1. Ge, complex of the O interstitial and the F interstitial, defect charge -1, Cs point symmetry, lattice constants taken from experiment: r2SCAN (remark: the cell may be too small) mean distance from O to 2 Ge neighbours (for the defect's O, 64-site cell, one k-point) 1.780 Å, bond length F-Ge (the shortest at the defect, 64-site cell, one k-point) 2.224 Å, net spin moment 0 μB
2. MoSe2, 5 layers, stacked AbA BcB CaC BcB CaC, stacking sequence read from the bottom up, capital letters denote anions: HSE06 on r2SCAN+rVV10 geometries (remark: not checked against measurements) valence band maximum relative to the vacuum above (at Γ) -5.450 eV, share of the valence band maximum on layer 1 from the bottom 3 %, share of the valence band maximum on layer 2 from the bottom 22 %, share of the valence band maximum on layer 3 from the bottom 42 %, share of the valence band maximum on layer 4 from the bottom 27 %, share of the valence band maximum on layer 5 from the bottom 6 %
3. N vacancy–O complex in the interface region of SiO2 on Si3N4, 0.7 Å into the a-Si3N4 from interface 1: HSE06 (remark: one site in one model; this method missed its lab check) transition level above valence band of amorphous Si3N4 (+1/-1) 3.28 eV
4. exit-channel complex of the gas-phase RhCl(PF3)2 + SiH(CH3)3 → RhH(PF3)2 + SiCl(CH3)3 ligand exchange, 2S+1 = 1: ωB97M-V//ωB97X-D3(BJ) (remark: not checked against measurements) enthalpy at 298 K relative to the separated reactants -113.3 kJ/mol
5. HfO2 on InGaZn4O7 (both amorphous), Hf atom (bonded to 7 O at 1.96 to 2.43 Å; 1.9 Å from the defect's centre; 4.8 Å into the amorphous HfO2 from the interface) at an O vacancy (charge +2; 3.7 Å into the amorphous HfO2 from the interface) in a stack: PBEsol ΔSCF on HSE06 geometries (remark: atoms' shifts narrowly missed their lab check; one small model of the interface; includes a wider rearrangement of the stack; atoms move off their sites; the defect has rebonded away from its first site; the frozen core made Hf's shifts 21% too large in test molecules) core-level Hf 4f binding-energy shift (relative to the mean line inside the amorphous HfO2 without the defect) 0.50 eV, initial-state part of the Hf 4f shift (relative to the mean line inside the amorphous HfO2 without the defect) 0.54 eV, final-state (screening) part of the Hf 4f shift (relative to the mean line inside the amorphous HfO2 without the defect) -0.04 eV
6. a shorted capacitor of polar (Pca21) ZrO2 (001) between W(110) electrodes, 10 cation planes thick, bcc W strained to fit the film, abrupt single-domain model, polarization counted from cubic fluorite, planes counted from the interface that the polarization points away from: r2SCAN+rVV10 (remark: not checked against measurements) density of states at the Fermi level in cation plane 7 4.6e-05 per eV per cation, density of states at the Fermi level in cation plane 8 0.00056 per eV per cation, density of states at the Fermi level in cation plane 9 0.0078 per eV per cation, density of states at the Fermi level in cation plane 10 0.19 per eV per cation
7. amorphous In-Zn mixed oxide with a molar In-to-Zn ratio of 1:3, O atom (neighbours Zn at 1.96 Å (which has 4 O), Zn at 2.00 Å (4 O), Zn at 2.01 Å (4 O), In at 2.37 Å (6 O)), quenched, defect-free, sample ID 6, 1 eV broadening applied, energy calibrant: measured ZnO peak: LAK with a full core hole on r2SCAN geometries (remark: such values missed their lab check; a learned potential made the glass) onset of the O K-edge absorption (where the cross-section reaches 0.25 Mb) 531.63 eV, centroid of the O K-edge absorption (over 528 to 548 eV) 538.49 eV, peak energy of the O K-edge absorption (1st of 3 peaks) 533.5 eV, peak energy of the O K-edge absorption (2nd of 3 peaks) 536.5 eV, peak energy of the O K-edge absorption (3rd of 3 peaks) 546.1 eV
8. Zn on Ni's site in amorphous Ni55W45, mean over sites: RPBE on r2SCAN geometries (remark: the same calculation in r2SCAN missed its lab check; a learned potential made the glass; some hops end in hardly any well; only 1 site gave a value; sites were chosen for an easy hop of the host's atom) activation energy of the vacancy hop relative to Ni's own (barrier difference less binding) 0.09 eV
9. polar orthorhombic (Pca21) HfO2 with Gd on 6.25% of the cation sites and compensating vacancies on 1.56% of the O sites, (111) film at -1% biaxial strain, one quasi-random Hf30Gd2O63 cell, uniform polarization reversal with oxygen crossing the cation planes, through Pbcm: LDA (remark: not checked against measurements) switching barrier 152.9 meV per formula unit, energy of the reversed state relative to the start, with the dopants left in place 6.1 meV per formula unit, spontaneous polarization (half the charge switched along c) 66.0 μC/cm²
10. amorphous indium gallium zinc oxide with an atomic ratio of In:Ga:Zn = 10:1:1, O atom (bonded to 2 In and 1 Zn; 3.41 Å from the defect) at interstitial H (charge +1; as a hydroxyl; nearest metals In at 2.6 Å, Ga at 2.7 Å, In at 2.7 Å, In at 3.3 Å and In at 3.4 Å): r2SCAN (remark: such values missed their lab check; a learned potential made the glass; includes a lasting rearrangement of the glass) quadrupole coupling C_Q of ¹⁷O 4.93 MHz, field-gradient asymmetry η 0.45
11. anatase TiO2(001) hydroxylated to 4.7 terminal OH groups/nm², surface O atom (bonded to 2 Ti; 1.5 Å below the adsorbate-free surface's top heavy atom) beside intact adsorbed TiCl4, coverage 0.78 × 10¹⁴ cm⁻²: r2SCAN ΔSCF on r2SCAN+rVV10 geometries (remark: its lab check passed, but had no case like this; the real surface's full reconstruction is left out; a bond of the surface opens) core-level O 1s binding energy (from the vacuum level of the adsorbate-free surface, calibrated to one measured line) 535.36 eV, core-level O 1s binding-energy shift (relative to the substrate's own line) -0.29 eV, initial-state part of the O 1s shift (relative to the substrate's own line) -0.33 eV, final-state (screening) part of the O 1s shift (relative to the substrate's own line) 0.04 eV
12. the reaction HCOOH* → HCO* + OH* on Rh(111) precovered with 1.3 hfac per nm², 1.57 nm² cell, hfac: hexafluoroacetylacetonate: r2SCAN+rVV10//rev-vdW-DF2 (remark: the same calculation in rev-vdW-DF2 missed its lab check on clean surfaces' barriers; the barrier may be too high, as the path starts above the reactants' lowest state; any barrier to entering the layer is left out; the slab's lower magnetic state isn't used) energy of the transition state relative to the gas-phase reactant -0.58 eV
13. gas-phase oxidative addition of GeH4 at Pt(CH3)2(cod) to form PtH(GeH3)(CH3)2(cod), cod: 1,5-cyclooctadiene: r2SCAN-D4//ωB97X-D3(BJ) (remark: the same calculation in ωB97M-V missed its lab check on transition metals' reaction enthalpies; the path may end in a higher isomer of the product) reaction enthalpy at 298 K 15.3 kJ/mol
14. near-interface Ga dangling bond with three N back-bonds at SiO2 on both polar faces of GaN, 0.7 Å into the GaN from interface 1, the Ga face, (0001), of GaN against SiO2, total charge 0, reaction: among the atoms of Ga-H + H′2, a step that breaks Ga-O, Ga-H and H-H and forms Ga-H and H-H: RPBE (remark: one path at one site in one model; a more direct path may be much lower; not checked against measurements) forward barrier 0.90 eV
15. reaction Al(CH3CH(CH2)CH3)(acac)* → Al(acac)* + CH3CH(CH2)CH3* on Al/Cu-terminated θ-CuAl2(101), acac: acetylacetonate: rev-vdW-DF2 (remark: this method missed its lab check) activation barrier from the adsorbed reactant 1.06 eV
16. interstitial Zr in a-SiCN:H with 39 at.% H, averaged over the lowest-energy site in each cell: PBEsol on r2SCAN geometries (remark: not checked against measurements; the glass is a bond-switching model; inside a band) transition level above valence band (+3/+2) -0.61 eV
17. Cu3Sn (No. 59), cleavage fracture on (011) planes, D0a, b < c < a setting, cleaved between planes 0.61 Å apart, Cu-terminated on both faces: r2SCAN (remark: not checked against measurements) relaxed work of separation (both faces together, in the 1×1 cell) 2.33 J/m², rigid work of separation (both faces together, unrelaxed) 2.76 J/m², peak traction (in rigid separation) 16.5 GPa, opening at the peak traction 0.6 Å, rigid work of separation per broken bond 0.30 eV
18. NiAl (No. 221), relaxed shear on the (110) plane in the [001] direction at a fixed hydrostatic pressure of −2 GPa, stress and strain measured from equilibrium at that pressure: r2SCAN strain normal to the plane (at 1.4% shear strain) 0.0 %, strain normal to the plane (at 3.5% shear strain) 0.2 %, strain normal to the plane (at 7% shear strain) 0.9 %, strain normal to the plane (at 10.5% shear strain) 2.0 %, strain normal to the plane (at 14% shear strain) 3.2 %, strain normal to the plane (at 17.5% shear strain) 4.8 %
19. Ga7AlAs8 (No. 216), Mn interstitial, ordered alloy: r2SCAN (remark: a lower state may be missing) unpaired electrons (charge +2) 5, unpaired electrons (charge +1) 4, local moment on the Mn atom (charge +2, in its PAW sphere) 4.07 μB, local moment on the Mn atom (charge +1, in its PAW sphere) 3.74 μB
20. amorphous Al2O3 on amorphous SiO2, O atom (bonded to 2 Si at 1.59 to 1.62 Å with an angle of 143°; 3.4 Å from the defect's centre; 1.0 Å into the amorphous SiO2 from the interface) at interstitial H (charge +1; 2.3 Å into the amorphous SiO2 from the interface) in a stack: HSE06 ΔSCF (remark: atoms' shifts narrowly missed their lab check; one small model of the interface; includes a wider rearrangement of the stack) core-level O 1s binding-energy shift (relative to the same atom without the defect) 0.42 eV
21. clean (111) surface of bixbyite Sc2O3, ligand transfer O* + SOCl2 → O-SOCl* + Cl*, which hands Cl to a top Sc atom (originally bonded to 5 O), 1.67 nm² surface cell: HSE06-D3(BJ)//r2SCAN+rVV10 (remark: not checked against measurements; the ligand ends on another atom) reaction energy (from the separated reactants to the product) -3.39 eV, reaction energy (from the separated reactants to the product, at the best site found) -3.57 eV
22. wurtzite ZnO (P63mc), Cu on Zn's site next to S on O's site, charge +1, spin 1, about Cs symmetry, nucleus: O with 1 Cu at 1.90 Å and 3 Zn at 2.02 to 2.03 Å, 1.9 Å from the atom with the most spin: r2SCAN on HSE06 geometries (remark: another electronic state than HSE06's) quadrupole coupling eQVzz/h of ¹⁷O -3.71 MHz, net spin on the atom (in its Voronoi cell) 0.214 electrons
23. gas-phase proton-transfer reaction Ti(CH3O)3Cl + CH3OH → Ti(CH3O)4 + HCl: PW6B95-D3(BJ)//ωB97X-D3(BJ) (remark: the same calculation in ωB97M-V missed its lab check on transition metals' reaction enthalpies) reaction enthalpy at 298 K 34.2 kJ/mol
24. GaN in the flat-layer P6_3/mmc-type hexagonal structure (planarity imposed), 4.17% of cation sites occupied by Fe, stress-free, Ga46Fe2N48 SQS supercell, one configuration: PBEsol (remark: not checked against measurements) energy relative to the wurtzite phase 446.5 meV per formula unit